Simulation summary

Cs3 N6 Na1 Re2 in Cc, no. 9
functional: DFT-r2SCAN
volume: 22.9 Å³ per atom

Ni2 O3 Zn1 in P3̄m1, no. 164
functional: DFT-r2SCAN
volume: 9.3 Å³ per atom